A Zn atom (bonded to 4 O at 1.94 to 2.01 Å) in a-InGaZnO4 at a low density of 4.75 g/cm³ (quenched structure 5, no defects) was studied in r2SCAN with semicore states (remark: such values missed their lab check; a learned potential made the glass), where its ⁶⁷Zn quadrupolar coupling constant C_Q equals -15.0 MHz.

A Zn atom (bonded to 5 O at 1.92 to 2.30 Å) in amorphous GaZnO_x (Ga/Zn = 1/5) (quenched structure 1, no defects) was studied in r2SCAN with semicore states (remark: such values missed their lab check; a learned potential made the glass), where its ⁶⁷Zn quadrupolar coupling constant C_Q equals -18.5 MHz.

Within HSE06 on r2SCAN geometries, a Zn atom (bonded to 4 O at 1.96 to 2.15 Å) in amorphous InGaZnO_x (In/Ga/Zn molar ratio 1/1/2) (quenched structure 2, no defects) (remark: such values missed their lab check; a learned potential made the glass) is found to have a ⁶⁷Zn quadrupolar coupling constant C_Q of 19.4 MHz.

A Zn atom (bonded to 4 O; to 5 O without the defect; 2.39 Å from the defect) at an O vacancy (charge +2; the missing O was bonded to 1 Ga and 3 Zn; nearest metals Zn at 2.1 Å, Zn at 2.4 Å, Ga at 2.5 Å, Ga at 2.9 Å and Zn at 3.2 Å) in amorphous InGaZnO_x (In/Ga/Zn molar ratio 1/3/6) was studied in HSE06 on r2SCAN geometries (remark: such values missed their lab check; a learned potential made the glass; the structure isn't a minimum in HSE06; includes a lasting rearrangement of the glass), where its ⁶⁷Zn quadrupolar coupling constant C_Q equals 10.3 MHz.

A Zn atom (bonded to 4 O; 2.39 Å from the defect) at interstitial H (charge -1; as a hydroxyl; nearest metals Zn at 2.4 Å, Zn at 2.4 Å, In at 2.5 Å, In at 2.6 Å and Zn at 3.4 Å) in amorphous InZnO_x (In/Zn = 1/3) was studied in LAK on r2SCAN geometries (remark: such values missed their lab check; a learned potential made the glass; it may ionize in a larger cell; metals trap two of the electrons, and in HSE06 such forms are almost never as stable as charge +1), where its ⁶⁷Zn quadrupolar coupling constant C_Q equals 11.1 MHz.